Task: estimate the MACE-MPA-0 (machine-learned potential) result for CaCrMnP2 (I-4m2) (remark: doubtful: it relaxed to a cell whose proportions differ from the given one's by over 8%).
Answer: E_f -0.76 eV per atom

Q: What does r²SCAN give for ZnHgSi₂O₆ (R3)?
A: The E_f is -1.89 eV per atom.

Q: What does RPA@r2SCAN give for rhodium nickel copper silicide (RhNiCuSi) (F4̄3m)?
A: The E_f is -0.38 eV per atom.

Q: What does PET-MAD-S 1.6 (machine-learned potential) give for sodium copper gold carbide (Na₃Cu₂AuC₆) (C2/m)?
A: The E_f is 0.21 eV per atom.

Q: What does RPA@r2SCAN give for gallium(II) oxide (Immm)?
A: The E_f is -1.74 eV per atom.

Task: estimate the SevenNet-l3i5 (machine-learned potential) result for Ti₃Pt₂PdZn₂Al (Amm2).
Answer: E_f -0.77 eV per atom

Task: estimate the MACE-MPA-0 (machine-learned potential) result for In4Al3PAs6 (R3m).
Answer: E_f -0.32 eV per atom

Q: What does SevenNet-0+D3(BJ) (machine-learned potential) give for AlGaSnI6 (R3)?
A: The E_f is -0.84 eV per atom.